Calculated properties

formula, symmetry, case, functional, remark, ¹⁹³Ir isotropic hyperfine parameter a [MHz]
α-aluminum(III) oxide, R-3c, "Ir dopant on an Al site, charge +1, spin 1/2, about C3 symmetry, nucleus: Ir with 6 O at 1.97 to 1.99 Å, part of the defect and with the most spin", HSE06, "transition-metal guests' couplings missed their lab check; much of the isotropic part may be the PAW potential's error; the PAW potential made test molecules' isotropic parts too large; the orbital term is left out, and may be large; the isotropic part lacks core polarization; in a test radical the isotropic part was over 25% off the all-electron value", -75.8